Calculated properties

PBEsol on HSE06 geometries run on cubic Y2O3 (Ia-3), Ca on Y's site next to N on O's site, charge -1, spin 1/2, on the Y site with 6 O at a mean 2.28 Å, about C1 symmetry, nucleus: Y with 1 N at 2.27 Å and 5 O at 2.27 to 2.33 Å, 2.27 Å from the atom with the most spin (remark: the isotropic part lacks core polarization) finished: ⁸⁹Y isotropic hyperfine coupling constant = 8.18 MHz, ⁸⁹Y dipolar hyperfine coupling constant T (A∥ = A_iso + 2T) = -0.21 MHz